bare (111) face of Cu2O, surface Cu atom (bonded to O, and to Cl of the adsorbate; 0.7 Å below the adsorbate-free surface's top heavy atom; Cu-O 1.88 Å, Cu-adsorbate Cl 2.23 Å) beside reacted Si(nPr)Cl3 (split into C3H7Cl2Si (on Cu and O) and Cl (on Cu)), adsorbate coverage of 0.81 per nm²; HSE06 ΔSCF on r2SCAN+rVV10 geometries (remark: its lab check passed, but had no case like this; another termination may be more stable; the surface is metastable, as it has a lower form; includes a rearrangement of the slab; other products may be lower; less sure for a transition metal in a compound); Cu 2p3/2 CLS relative to the substrate component: 0.46 eV